BiI3Mn3 [No. 6], with the lattice vectors of Zn3BiI3; PBEsol+DMFT; largest lasting moment of a d shell in the paramagnet 4.849 μB; largest instantaneous moment of a d shell 4.865 μB
Mo2VZr2 [No. 166]; PBEsol+DMFT; largest lasting moment of a d shell in the paramagnet 0.373 μB; largest instantaneous moment of a d shell 1.967 μB; mass enhancement of the quasiparticles 1.158
B6HfV2 [No. 191]; PBEsol+DMFT; largest lasting moment of a d shell in the paramagnet 0.236 μB; largest instantaneous moment of a d shell 1.796 μB; mass enhancement of the quasiparticles 1.231
NiSbZr [No. 186], with the lattice vectors of TiNiSb; PBEsol+DMFT; largest lasting moment of a d shell in the paramagnet 0.011 μB; largest instantaneous moment of a d shell 0.944 μB; mass enhancement of the quasiparticles 1.075
MnPd2In [Fm-3m]; PBEsol+DMFT; largest lasting moment of a d shell in the paramagnet 4.015 μB; largest instantaneous moment of a d shell 4.092 μB
WPtMo2S8 [P-6m2]; PBEsol+DMFT; largest lasting moment of a d shell in the paramagnet 0.012 μB; largest instantaneous moment of a d shell 1.741 μB; mass enhancement of the quasiparticles 1.004
Ag2NiSn2 [No. 187], with the lattice vectors of NiCu2Sn2; PBEsol+DMFT; largest lasting moment of a d shell in the paramagnet 0.013 μB; largest instantaneous moment of a d shell 0.884 μB; mass enhancement of the quasiparticles 1.054
AgCu2AlS4 [I-42m]; PBEsol+DMFT; largest lasting moment of a d shell in the paramagnet 0.030 μB; largest instantaneous moment of a d shell 0.451 μB; mass enhancement of the quasiparticles 1.014